First-principles data

A surface Mo atom (bonded to O and 10 Mo, and to O and C of the adsorbate; 1.1 Å below the adsorbate-free surface's top heavy atom) beside intact adsorbed butanal on Mo(110), with half a layer of O in threefold hollows (2×1) (coverage 0.89 per nm²) was studied in r²SCAN+rVV10, where its bond distance R(Mo–O) equals 2.09 Å, its shortest Mo–Mo bond equals 2.59 Å, its max. Mo-Mo bond distance equals 3.20 Å, its d(Mo–O_ads) equals 2.06 Å and its d(Mo–C_ads) equals 2.37 Å.